crystal  symmetry  case  theory  result
Li5I2Br3  I4/mmm  -  r2SCAN+D4, harmonic  r2SCAN wavenumber of the lowest Γ-point optical phonon (negative when imaginary) 40 cm^-1; r2SCAN maximum zone-center phonon frequency without the nonanalytic correction 319 cm^-1; r2SCAN frequency of the softest cell-doubling mode (imaginary shown as negative) 23 cm^-1; r²SCAN minimum phonon frequency (negative if imaginary, otherwise set to 0) 0 cm^-1; upper limit of the r2SCAN phonon spectrum 365 cm^-1; avg. phonon freq. (DFT, r2SCAN) 137 cm^-1
AlB2-type yttrium disilicide  -  -  r2SCAN, harmonic  r2SCAN wavenumber of the lowest Γ-point optical phonon (negative when imaginary) 119 cm^-1; r2SCAN maximum zone-center phonon frequency without the nonanalytic correction 415 cm^-1; r2SCAN frequency of the softest cell-doubling mode (imaginary shown as negative) 61 cm^-1; upper limit of the r2SCAN phonon spectrum 436 cm^-1
monoclinic GeIr₂SSe₂  P2₁, monoclinic  element: Ge  r2SCAN+rVV10, harmonic  r2SCAN wavenumber of the lowest Γ-point optical phonon (negative when imaginary) 117 cm^-1; r2SCAN maximum zone-center phonon frequency without the nonanalytic correction 359 cm^-1; r2SCAN frequency of the softest cell-doubling mode (imaginary shown as negative) 75 cm^-1; r²SCAN minimum phonon frequency (negative if imaginary, otherwise set to 0) 0 cm^-1; upper limit of the r2SCAN phonon spectrum 366 cm^-1; avg. phonon freq. (DFT, r2SCAN) 215 cm^-1